Calculated properties

CoCuAl2 in Fm-3m | r2SCAN | volume 12 Å³/atom
Mn2InSbO6 in P1 | r2SCAN+U | shear modulus 57 GPa | Young's modulus 150 GPa
Zn38PdO40 in P3m1 | HSE06 | computed energy gap 2.4 eV
Sc2HTe in P4/nmm | r2SCAN+rVV10 | shear modulus 36 GPa | Young's modulus 91 GPa